Simulation summary

According to r2SCAN+U, rhodium orthovanadate in I4_1md has a magnetisation of 0.00 T. At the r2SCAN+U level, Mn5Ti3Ge2O20 in P2/m (remark: the magnetic order is undecided) shows a magnetisation of 0.12 T and a lead of parallel spins over the best other order of -15 meV per magnetic atom. According to r2SCAN+U, MnVO3 in Cc has a magnetisation of 0.00 T and a lead of parallel spins over the best other order of -8 meV per magnetic atom. At the DFT (r2SCAN) level, MnCoGe in Pnma shows a magnetisation of 1.20 T and a size of the spin polarisation at Fermi level of 84 %. Experiment gives it a saturation moment per atom of 1.29 μB (TiNiSi type).